First-principles data

Within GGA-PBEsol, ScAl2In3N6 (space group C2/m, #12) is found to have a K_0 of 209 GPa.